DFT results

Formula, System, Method, Remark, Adsorption free energy in the harmonic approximation at 200 °C and 10 Pa [eV], Adsorption free energy in the harmonic approximation at 300 °C and 10 Pa [eV], Adsorption free energy in the harmonic approximation at 400 °C and 10 Pa [eV]
SiF4 on Co/Si-terminated CoSi2(110), -, optB88-vdW//rev-vdW-DF2, the same calculation in rev-vdW-DF2 missed its lab check on binding energies, 0.78, 0.99, 1.19
RuCl2(CO)3/Ru(0001), -, r²SCAN+rVV10//rev-vdW-DF2, "the same calculation in rev-vdW-DF2 missed its lab check on binding energies; some starts fell apart, so it may be short-lived", -4.03, -3.75, -3.47
"SiCl2/IrSi(011), Si-terminated, axes b < a < c", -, rev-vdW-DF2, "this method missed its lab check on binding energies; some starts fell apart, so it may be short-lived", -1.70, -1.43, -1.17
AlF3 adsorbed on Mo(111), -, optB88-vdW//rev-vdW-DF2, the same calculation in rev-vdW-DF2 missed its lab check on binding energies, -1.91, -1.65, -1.39
SiCl3CH3 adsorbate on (021)-oriented C49 TiSi2 terminated by its Si plane (lattice constants a < c < b), -, optB88-vdW//rev-vdW-DF2, the same calculation in rev-vdW-DF2 missed its lab check on binding energies, 0.71, 0.95, 1.18
Rh(acac)3(ads) on Rh(211), acac: acetylacetonate, r²SCAN+rVV10//rev-vdW-DF2, the same calculation in rev-vdW-DF2 missed its lab check on binding energies; the slab's lower magnetic state isn't used, -1.85, -1.50, -1.16
CH3CHCH2/Cu(111), -, optB88-vdW//rev-vdW-DF2, the same calculation in rev-vdW-DF2 missed its lab check on binding energies, 0.72, 0.96, 1.20
CuI adsorbed on Al-terminated θ-CuAl2(001), -, RPBE//rev-vdW-DF2, the same calculation in rev-vdW-DF2 missed its lab check on binding energies, -1.34, -1.10, -0.86
CH3OH on Co/Si-terminated CoSi(100), -, optB88-vdW//rev-vdW-DF2, the same calculation in rev-vdW-DF2 missed its lab check on binding energies, 0.35, 0.59, 0.82
CH3I/Ir(111), -, optB88-vdW//rev-vdW-DF2, the same calculation in rev-vdW-DF2 missed its lab check on binding energies, 0.08, 0.31, 0.53
CH3NHCHCH2 adsorbed on Ni(111), -, rev-vdW-DF2, this method missed its lab check on binding energies, -0.17, 0.11, 0.39
WO2I adsorbed on Si-terminated t-WSi2(112), -, rev-vdW-DF2, this method missed its lab check on binding energies, -3.50, -3.19, -2.88